Calculated properties

Mo(110)(2×1)-O at half-monolayer coverage, threefold-hollow sites, one impact of a neutral 50 eV Ar atom, incident along the normal, aimed at a point 0.1 Å from the middle of the widest gap between the top atoms, on a line that passes 1.57 Å from Mo 0.1 Å below the top and 1.60 Å from Mo 0.1 Å below the top, slab at 0 K, depths below the host's highest atom, negative above it / r2SCAN molecular dynamics (remark: one trajectory, not a mean) / distance from the projectile to its nearest atom (at 28.3 fs) 1.72 Å / distance from the projectile to its nearest atom (at 34.9 fs) 1.68 Å / distance from the projectile to its nearest atom (at 39.4 fs) 1.47 Å / distance from the projectile to its nearest atom (at 51.9 fs) 2.24 Å / distance from the projectile to its nearest atom (at 76.1 fs) 2.62 Å / distance from the projectile to its nearest atom (at 110 fs) 3.00 Å
BN in F-43m, H on N's site, charge +1, 1 unpaired electron / PBEsol (partly with r2SCAN force constants) + T-matrix (remark: not checked against measurements; the defect's scattering is probably a little low; a charged defect's resonance can depend on the cell's size; leaves out scattering by the defect's spin or reorientation; from a small supercell, whose images affect the defect strongly) / lowest resonant phonon-scattering frequency (sharp or broad, from the scattering phase shifts) 23 THz
diamond cubic Si in Fd-3m, interstitial Ti, charge 0, spin 1, about C3v symmetry, nucleus: Si with 4 Si at 2.35 to 2.36 Å, 4.52 Å from the atom with the most spin, mean of 3 alike / r2SCAN on HSE06 geometries (remark: the ground state is unsure) / net spin on the atom (in its Voronoi cell) 0.003 electrons
amorphous indium-zinc oxide (2:1 In:Zn), Zn atom (bonded to 4 O; 2.47 Å from the defect) at interstitial H (charge -1; as a hydroxyl; nearest metals Zn at 2.5 Å, In at 2.6 Å, In at 2.6 Å, Zn at 2.7 Å and In at 2.9 Å) / r2SCAN (remark: not checked against measurements; a learned potential made the glass; it may ionize in a larger cell; metals trap two of the electrons, and in HSE06 such forms are almost never as stable as charge +1; includes a lasting rearrangement of the glass; without the cell's charged background, about 0.2 eV higher per unit of positive charge; with the core hole its sign may differ) / initial-state Zn 1s binding-energy shift (relative to its element's mean in the defect-free film) 0.24 eV / initial-state Zn 1s binding-energy shift (relative to the same atom without the defect) 0.31 eV
CC(O)O on Ir(100) / RPBE//rev-vdW-DF2 (remark: the same calculation in rev-vdW-DF2 missed its lab check) / formation energy (against CH4(g), H2O(g) and H2(g)) 4.02 eV
hydroxylated monoclinic ZrO2(-111), with 4.5 bridging OH per nm², Si atom (bonded to 4 Cl, and to 2 O of the surface) of intact adsorbed SiCl4, coverage 0.75 per nm² / HSE06 ΔSCF on r2SCAN+rVV10 geometries (remark: its lab check passed, but had no case like this; partly dissociated, with a bond stretched by over 18%; a bond of the surface opens) / core-level Si 2p3/2 binding energy (from the vacuum level of the adsorbate-free surface, calibrated to one measured line) 107.88 eV
zinc-blende GaP in F-43m, P on Ga's site, charge -1, spin 1/2, about C3v symmetry, nucleus: P with 3 P at 2.29 to 2.30 Å, part of the defect and with the most spin / r2SCAN on HSE06 geometries (remark: the isotropic part lacks core polarization) / isotropic ³¹P hyperfine coupling a 1848 MHz / axial ³¹P hyperfine coupling b (A∥ = a + 2b) 103 MHz
amorphous La2O3, reaction La-O + H2 → La-H + H-O of one molecule with one La-O bond, at one 2.39 Å bond picked for a low transition state and for a low product, with the attacked La bonded to 6 O, and the leaving O to 3 La at angles of 105° and 106° to the bond, with the molecule beside it, before it reacts / r2SCAN+rVV10 (remark: a learned potential made the glass) / distance from the attacked La to the leaving O 2.41 Å / distance from the attacked La to the molecule's attacking H 2.59 Å / distance from the molecule's attacking H to the transferred H 0.77 Å / distance from the leaving O to the transferred H 2.31 Å
(101) face of α-cristobalite (SiO$_{2}$) bearing 4.9 single silanols (≡Si–OH) per square nanometre, reaction O-WF5* + tBuOH → O-WF4(OtBu)* + HF (co-reactant's ligand exchange; following O-H* + WF6 → O-WF5* + HF; the grafted W is bonded to one O of the surface), 1.63 nm² cell / r2SCAN+rVV10 / theoretical gap of the thin slab with its surface states (before the step) 3.34 eV / theoretical gap of the thin slab with its surface states (at the transition state) 3.63 eV / theoretical gap of the thin slab with its surface states (after the step, with any gaseous product gone) 3.87 eV
polar orthorhombic (Pca21) HfO2 with La on 12.5% of the cation sites and compensating vacancies on 3.12% of the O sites, (001) film at +2% biaxial strain, one quasi-random Hf28La4O62 cell, lowest unconstrained path found for polarization reversal in 32 formula units / HSE06 on r2SCAN+rVV10 geometries (remark: not checked against measurements; the polar phase is strongly distorted) / switching barrier 90.5 meV per formula unit
aqueous conversion of [SnI(H2O)5]⁺ (pentagonal pyramidal, singlet) to [SnI(H2O)2]⁺ (trigonal pyramidal, singlet), balanced by liquid water / LC-ωPBE-D3(BJ)/SMD//B3LYP-D4 with no outer waters (remark: not checked against measurements; a structure keeps a stray imaginary mode) / standard Gibbs energy change at 25 °C -20.6 kJ/mol
amorphous indium-gallium oxide (1:2 In:Ga), Ga atom (neighbours O at 1.81, 1.84, 1.86 and 1.90 Å; nearest metal In at 2.93 Å; 1.99 Å from the defect) at an O vacancy (charge +2; the missing O was bonded to 1 In and 2 Ga; nearest metals Ga at 1.7 Å, Ga at 2.0 Å, In at 2.5 Å, Ga at 3.0 Å and Ga at 3.0 Å) / LAK ΔSCF on r2SCAN geometries (remark: not checked against measurements; a learned potential made the glass; without the cell's charged background, about 0.2 eV higher per unit of positive charge) / core-level Ga 2p binding-energy shift (relative to its element's mean in the defect-free film) 0.14 eV
monoclinic HfO2 in P21/c, Tc on Hf's site, charge -1, spin 1, about C1 symmetry, nucleus: O with 1 Tc at 2.00 Å and 2 Hf at 2.04 to 2.07 Å, 2.0 Å from the atom with the most spin / r2SCAN on HSE06 geometries / quadrupole coupling eQVzz/h of ¹⁷O -2.34 MHz / net spin on the atom (in its Voronoi cell) 0.072 electrons
an N vacancy with added F near the interface of Al2SiO5 on GaN(0001), 0.8 Å into the GaN from interface 2, the N face, (000-1), of GaN against Al2SiO5 / HSE06 (remark: one site in one model; a metastable level; includes a wider rearrangement of the stack; its depth differs with its charge; this method missed its lab check) / transition level above valence band of GaN (+1/0) 1.16 eV
beta-Si$_{3}$N$_{4}$ in P6$_{3}$/m, Ge-for-Si substitution neighboring the H interstitial (Ge$_{\mathrm{Si}}$–H$_{\mathrm{i}}$), net spin 1 μB at charge 0 and 0 μB at charge -1 / DD-r2SCAN (remark: it has rearranged away from the named sites; one charge is never the lowest (negative U); from an extrapolated curve; such barriers missed their lab check, and real ones can be far lower) / classical capture barrier from the configuration-coordinate curves (hole capture at charge -1) 1.24 eV
Al$_{3}$Ta in I4/mmm, D022 structure, in shear on (110) along [1-10], other stresses relaxed / RPBE (remark: not checked against measurements; in r2SCAN an instability sets in before the peak) / engineering shear strain at the peak stress 17.5 %
one B atom on suspended 1H-MoS$_{2}$ monolayer with a closest-spaced top–bottom pair of S vacancies / RPBE-D3(0) on r2SCAN+rVV10 geometries (remark: barely checked against measurements) / binding energy (at its deepest site, against the free atom, positive if bound) 5.23 eV / energy relative to an adatom on the pristine sheet (at its deepest site) -2.47 eV
amorphous In-Ga-Zn-O (In:Ga:Zn = 2:1:3), O atom (bonded to 3 In and 1 Zn; 3.06 Å from the defect) at an O vacancy holding one H (charge -1; as H on metal; the missing O was bonded to 2 In and 2 Zn; nearest metals In at 2.2 Å, In at 2.3 Å, Zn at 2.4 Å, Ga at 2.9 Å and Zn at 3.0 Å) / r2SCAN (remark: such values missed their lab check; a learned potential made the glass; it may ionize in a larger cell; metals trap two of the electrons, and in HSE06 such forms are almost never as stable as charge +1) / quadrupole coupling C_Q of ¹⁷O 2.35 MHz / field-gradient asymmetry η 0.42
WO$_{3}$ (amorphous), one Ar atom, at one cell's bottleneck, centred 2.92 Å from the nearest atom of the undisturbed glass, closest contact Ar to O 2.99 Å / r2SCAN+rVV10 (remark: a learned potential made the glass; its cells are open ones, with large voids) / length of the hop over the barrier 4.6 Å / largest net move of an atom of the glass in the hop over the barrier 0.0 Å / barrier of that single hop from its shallower side (at coarser settings) 0.10 eV / barrier of that single hop from its deeper side (at coarser settings) 0.12 eV
In on Hf's site near the interface of amorphous HfO2 on amorphous InGaZn4O7, 0.6 Å into the amorphous HfO2 from interface 2, at a site bonded to 7 O / HISS (remark: one site in one model; involves a charge at which the stack's own anions bond to each other; not converged with the cell's size; the same calculation in HSE06 missed its lab check) / effective correlation energy U (charge 0) -1.24 eV
α-GaN, Zn-for-Ga substitution neighboring a Zn-for-Ga substitution (Zn$_{\mathrm{Ga}}$–Zn$_{\mathrm{Ga}}$), charge -1, spin 1/2, about Cs symmetry, nucleus: Ga with 4 N at 1.92 to 1.95 Å, 1.92 Å from the atom with the most spin / r2SCAN on HSE06 geometries (remark: the isotropic part lacks core polarization; in a test radical the isotropic part was over 25% off the all-electron value) / isotropic ⁶⁹Ga hyperfine coupling a -77.4 MHz / axial ⁶⁹Ga hyperfine coupling b (A∥ = a + 2b) -1.78 MHz
GeSe$_{2}$ (amorphous), reaction Ge-Se + HBr → Ge-Br + H-Se of one molecule with one Ge-Se bond, at one 2.39 Å bond picked for a low transition state, with the attacked Ge bonded to 4 Se, and the leaving Se to 2 Ge at an angle of 103° to the bond / r2SCAN on r2SCAN+rVV10 geometries (remark: barely checked against measurements; a learned potential made the glass; probably about 0.2 eV too low, to judge by coupled cluster on molecules; the highest of 3 saddles; a higher saddle may lie on the way; counted from a lower form of the glass) / transition-state energy (relative to the free gas and the empty glass) 0.49 eV
SiC in P63mc, cleavage on the (10-10) plane, wurtzite structure, cut between atomic planes 1.77 Å apart, with Si and C outermost on both sides / r2SCAN (remark: on a k-mesh that may miss the band edges) / theoretical band gap (at a rigid opening of 1.05 Å) 0.82 eV / theoretical band gap (at a rigid opening of 1.4 Å) 0.54 eV / theoretical band gap (at a rigid opening of 1.9 Å) 0.59 eV / theoretical band gap (at a rigid opening of 2.6 Å) 0.71 eV / theoretical band gap (at a rigid opening of 3.6 Å) 0.67 eV
gaseous GeH2(vinyl), name: dihydrido(vinyl)germanium / binary-encounter-Bethe (BEB) theory on G0W0 levels//ωB97X-D3(BJ) (remark: not checked against measurements) / total electron-impact ionization cross section at 10 eV 0.335 Å² / total electron-impact ionization cross section at 12 eV 0.849 Å² / total electron-impact ionization cross section at 15 eV 2.25 Å² / total electron-impact ionization cross section at 20 eV 4.57 Å² / total electron-impact ionization cross section at 30 eV 7.70 Å² / total electron-impact ionization cross section at 50 eV 9.76 Å²